Compound, Space group, System, Method, Remark, Result
Ba₅Bi₂OTe, P4/mmm, -, LDA, -, hole mass (harmonic mean over directions) 0.150 m_e
Mg3MnO4, Pmmm, -, LDA, -, hole mass (harmonic mean over directions) 1.672 m_e; shear modulus (Hill average) 108.5 GPa; Young's modulus (Hill average) 269.6 GPa; largest spin moment on one atom 4.062 μB; magnetocrystalline anisotropy (positive for an easy axis) 0.007 meV/atom; magnetocrystalline anisotropy per volume (positive for an easy axis) 0.128 MJ/m³
GeBr4, C2/c, at 8 GPa, r2SCAN+D3(BJ), -, hole mass (harmonic mean over directions) 0.621 m_e
Mg₂CdZnO₄, P3m1, +1.2% biaxial strain in the (0001) plane, vdW-DF-cx, -, "hole mass (harmonic mean over directions) 0.940 m_e; energy relative to the unstrained cell 1.641 meV/atom; mean in-plane stress, positive in tension 1.492 GPa"
Mg₃Cd₂S₂Te₃, Cm, -, r2SCAN, -, hole mass (harmonic mean over directions) 0.548 m_e
orthorhombic Ba₂In₂O₅, -, -, r2SCAN, doubtful, hole mass (harmonic mean over directions) 0.719 m_e
K4CuAgSbBi, Cm, -, EV93, -, hole mass (harmonic mean over directions) 1.570 m_e
C₂H₆Cl₅SeTa, Cmc2₁, +3.38% shear strain between [001] and [100], rVV10, -, hole mass (harmonic mean over directions) 3.399 m_e; energy relative to the unstrained cell -0.078 meV/atom; shear stress 0.022 GPa